DFT results

Li2IrF6 in P42/mnm by r²SCAN -> m*_DOS (electrons) 17 m₀, CB effective density of states at 300 K 1.8e+21 per cm³, separation between the lowest conduction band and the next one of the same spin 0.00 eV, ΔE from CBM to opposite-spin CBM 2.67 eV, mh 8.3 m₀, hole density-of-states effective mass 7.9 m₀
Y₅Ru₄Pt in P4/mmm, #123 by r²SCAN -> reflectance at 450 nm 37 %, reflectance at 550 nm 46 %, reflectance at 633 nm 54 %, reflectance at 650 nm 55 %
C2P4O4S4F4 in P2/c by r²SCAN+rVV10 -> m*_DOS (electrons) 2.2 m₀, CB effective density of states at 300 K 8.1e+19 per cm³, energy offset of the second conduction band from the first 0.00 eV, mh 1.9 m₀, hole density-of-states effective mass 1.8 m₀, effective valence band density of states (300 K) 6.3e+19 per cm³
YRhPdGe₂ in I4̄m2, #119 by r²SCAN -> elastic modulus c11 185 GPa, elastic modulus c12 81.2 GPa, elastic modulus c13 119 GPa, elastic modulus c33 207 GPa, elastic modulus c44 58.3 GPa, elastic modulus c66 36.7 GPa